{"formula": "GaAlO3", "sg": "Cm", "case": "N substituting for O (site 1 of 9), 1 in 27", "xc": "DFT-PBEsol", "net spin magnetic moment per cell [μB]": 1, "highest spin magnetic moment among all atomic sites [μB]": 0.578}
{"formula": "tetragonal AuAlSe₂", "sg": "No. 122", "xc": "DFT-PBEsol", "mean atomic volume [Å³/atom]": 24}
{"formula": "alpha-PbO2-type SnO₂", "case": "Mn_Sn center, doped with 25% manganese", "xc": "DFT (LDA)", "net spin magnetic moment per cell [μB]": 3, "highest spin magnetic moment among all atomic sites [μB]": 2.847}
{"formula": "cubic Zr₆BiSb", "sg": "No. 200", "case": "neutral Biᵢ center, calculated in a cell of 32 atoms", "xc": "MVS", "mean density of states in a window of roughly ±0.4 eV centred on EF [states/eV per atom]": 0.976}